Computed values

[r2SCAN] wurtzite GaN in P63mc, In on Ga's site next to interstitial Ga, charge +3 (remark: such values missed their lab check, which had only other elements): initial-state Ga 2p binding-energy shift from the perfect crystal (one atom 2.0 Å from the defect's centre) = 1.90 eV, initial-state Ga 2p binding-energy shift from the perfect crystal (one atom 2.1 Å from the defect's centre, the lower in value of 2 sorts there) = 1.61 eV, initial-state Ga 2p binding-energy shift from the perfect crystal (one atom 2.1 Å from the defect's centre, the higher in value of 2 sorts there) = 2.99 eV, initial-state Ga 2p binding-energy shift from the perfect crystal (one atom 3.9 Å from the defect's centre, the lower in value of 2 sorts there) = 1.67 eV, initial-state Ga 2p binding-energy shift from the perfect crystal (mean over 2 atoms 3.9 Å from the defect's centre, the higher in value of 2 sorts there) = 2.00 eV